According to HISS, a neutral vacancy on the Zn sublattice (V_{Zn}) (site 1 of 3) in MgCd4Zn3O8 (P3m1) (simulation box of 48 atoms) has a total spin magnetic moment of the cell of 2 μB and a maximum spin magnetic moment on a single atom of 0.833 μB.
According to r²SCAN+rVV10+SOC, Sn2Te5 (C2/m) (remark: doubtful: it includes the strain energy of another functional's geometry) has a ΔEf of -0.08 eV per atom.
According to vdW-DF3-opt1, a (0001)-oriented Au3Cu3Ga surface (P63/m) (d_slab = 11.2 Å) has a density of states N(E) averaged over approximately EF ± 0.2 eV of 0.344 states/eV per atom.
According to SevenNet-0 (machine-learned potential), the (11-20) surface of Cd2Zn2S3Se (R3m) (4.0 Å film) has a γ_surf of 0.26 J m⁻².
At the r²SCAN+SOC level, neutral Si on the Sb site (Si_{Sb}) (site 1 of 2) in La8SiSb5 (I-4) (relative to the pure elements, supercell of 28 atoms) (remark: doubtful: it includes the strain energy of another functional's geometry) shows an energy of formation of 1.37 eV.
At the r2SCAN level, the (110) surface of BaCa2Sn (Cmcm) (9.5 Å film) shows a density of states N(E) averaged over approximately EF ± 0.2 eV of 0.810 states/eV per atom.
According to GAM, BaMgAgGe2 (I-4m2) has a density of states N(E) averaged over approximately EF ± 0.4 eV of 0.329 states/eV per atom.
According to r²SCAN+rVV10, a (110)-oriented Mg2La3In surface (P4/mmm) (d_slab = 8.3 Å) has a density of states N(E) averaged over approximately EF ± 0.2 eV of 1.143 states/eV per atom.
According to rev-vdW-DF2, Nb2MoWSe8 (Pm) has a density of states N(E) averaged over approximately EF ± 0.4 eV of 0.427 states/eV per atom.
At the PET-OMAD-S (machine-learned potential) level, Ta2WMo6 (C2/m) (remark: without LO-TO splitting) shows a highest phonon wavenumber at q = 0 (without LO–TO splitting) of 250 1/cm.
According to r2SCAN, SrLa4Pt4 (I4/m) has a density of states N(E) averaged over approximately EF ± 0.2 eV of 0.621 states/eV per atom.
At the r2SCAN level, a film, in (100) orientation, of Co2Pd2Ni5 (around 10 Å in thickness, indices relative to the ordered structure's axes, outermost Co exchanged for Mn) shows a magnetic moment of 1.15 Bohr magnetons per atom.
At the r2SCAN level, a (100)-oriented SnTe5 surface (P2/m) (d_slab = 5.5 Å) shows a conduction band minimum below the vacuum level of 5.51 eV.
At the MS0 level, a Bi dopant on an Ag site (Bi_{Ag}) in 3R-AgInO2 (1 out of 7) (remark: doubtful: it includes the strain energy of another functional's geometry) shows a substitution energy E_sub of 0.64 eV.
According to r2SCAN, a (11-20)-oriented Hf6ZrTi2 surface (P6/mmm) (d_slab = 9.7 Å) has a calculated energy gap of 0.00 eV.
According to BEEF-vdW, a neutral As vacancy in Zr6CoAs2 (P31m) (27-atom cell) has a density of states N(E) averaged over approximately EF ± 0.4 eV of 1.006 states/eV per atom.
According to r²SCAN+D3(BJ), a neutral vacancy on the Te sublattice (V_{Te}) (next to 3 Ta) in ZrTaS2Te2 (P3m1) (simulation box of 24 atoms) has an average displacement of first-nearest-neighbor atoms away from the defect site of 0.362 angstrom and a largest atomic shift in the host crystal of 0.445 angstrom.
At the TPSS level, BiSbSi2O7 (C2) shows a ΔEf of -2.13 eV per atom.
At the HSEsol level, a neutral V vacancy (9-fold site) in V3Te2 (I4/mmm) (25-atom cell) shows a density of states N(E) averaged over approximately EF ± 0.4 eV of 0.518 states/eV per atom.
At the r²SCAN+rVV10 level, TiMo2NbTe3Se5 (Pm) shows a ΔEf of -0.69 eV per atom.
At the HSE06 level, the (110) surface of Pt3Au (Pmmm) (6.9 Å film) shows a work function φ of 5.72 eV.
According to LDA, an atomically thin sheet of Mo3Re2S7Te3 (Cm) (2-layer stack) has a density of states N(E) averaged over approximately EF ± 0.2 eV of 0.184 states/eV per atom.
At the r²SCAN+SOC level, a Cu dopant on a Pd site (Cu_{Pd}) in LaPd2Ge (Pnma) (1 out of 16) shows a density of states N(E) averaged over approximately EF ± 0.4 eV of 0.398 states/eV per atom.
At the HSEsol level, a neutral vacancy on the Pt sublattice (V_{Pt}) in PtAu4Ag (Cmmm) (simulation box of 36 atoms) shows a density of states N(E) averaged over approximately EF ± 0.4 eV of 0.243 states/eV per atom.
According to PBEsol, a Ge dopant on an In site (Ge_{In}) (next to 2 As and 2 P) in In3PAsSb (P-4m2) (1 out of 12) (remark: doubtful) has a substitution energy E_sub of 0.87 eV.
At the optPBE-vdW level, Ti3Se (P1) shows a density of states N(E) averaged over approximately EF ± 0.4 eV of 0.899 states/eV per atom.
According to HSE12s, a (100)-oriented InPS2Se2 surface (C2) (d_slab = 14.7 Å) has a calculated energy gap of 2.51 eV.
According to PBEsol, CsClF2 (C2/m) has a Debye temperature from elastic wave velocities of 109.8 K.
At the PBEsol level, a Si dopant on an Al site (Si_{Al}) (next to 6 Al, 3 Co, 4 Ir and 1 Pt) in Ir2Co2PtAl5 (P-1) (1 out of 15) shows a density of states N(E) averaged over approximately EF ± 0.4 eV of 0.344 states/eV per atom.
According to rVV10, an atomically thin sheet of In4Se3S (Pm) (2-layer stack) (remark: doubtful) has a conduction band minimum below the vacuum level of 4.96 eV.
At the SevenNet-0 (machine-learned potential) level, the (001) surface of SrCuInS3 (P21/m) (8.1 Å film) shows a γ_surf of 0.32 J m⁻².
At the r2SCAN level, a Pb dopant on a Mg site (Pb_{Mg}) (6-fold site) in SrMg5 (P6/mmm) (dopant: Pb, 1.67%) shows a density of states N(E) averaged over approximately EF ± 0.4 eV of 0.531 states/eV per atom.